First-principles data

Mg2P (Fm-3m) was studied in GGA-PBEsol, where its volume equals 20.1 Å³ per atom.
TaPtIn (F-43m) was studied in r²SCAN, where its volume equals 20.1 Å³ per atom.
Within LDA, MgZrIr2 (Fm-3m) is found to have a volume of 15.7 Å³ per atom.
CaNiAl2 (Cmcm) was studied in r²SCAN, where its volume equals 18.6 Å³ per atom.
Na3RhSi (P-6m2) was studied in r²SCAN, where its volume equals 28.4 Å³ per atom.
Within r²SCAN, KNa3S4 (P-6m2) is found to have a volume of 24.1 Å³ per atom.
Within r²SCAN, AgAu2Sn3Sb3 (R3m) is found to have a volume of 25.2 Å³ per atom.
Tl3InCl4 (Pmmn) was studied in r2SCAN+rVV10, where its volume equals 29.3 Å³ per atom.